{"compound": "Na3Ni10O20 (sodium nickel oxide)", "space_group": "P2/m", "method": "r2SCAN+rVV10", "heat of formation [eV per atom]": -1.18}
{"compound": "ErCuAs2 (erbium copper arsenide)", "space_group": "P4/nmm", "method": "r2SCAN", "heat of formation [eV per atom]": -0.92}
{"compound": "NaCo3O6", "space_group": "Cm", "method": "r2SCAN+rVV10", "heat of formation [eV per atom]": -1.37}
{"compound": "intermetallic LuTaIr2", "space_group": "Fm-3m", "method": "r2SCAN", "heat of formation [eV per atom]": -0.59}